First-principles data

With DFT-PBEsol, we obtain for YTlBr4 (010) in Cmmm, No. 65 (slab thickness = 20.9 Å) an ionization energy of 6.47 eV.
With hybrid DFT (HSE06), we obtain for rock-salt ZnO in Fm-3m a computed smallest direct gap of 3.484 eV. As measured, ZnO (wurtzite, P63mc) has a band gap of 3.37 eV (bulk).